First-principles data

| crystal | case | theory | change in outward dipole moment per cell from the initial surface to the adsorbed products [e Å] |
|---|---|---|---|
| F-Si(100) surface (2×1, 1 F on each dimer atom) | etch step F2(g) → F (on a further Si) + F (on the site's neighbour Si and the site's own Sn), with the surface's Si-Sn (the named bond) parted (the first reaction of F2 near the Sn-Si back bond of (*Si)2SnF2; once the site has reacted with 1 F2; Sn in place of the reacting Si atom), 1.18 nm² surface cell | r2SCAN+rVV10 | 0.09 |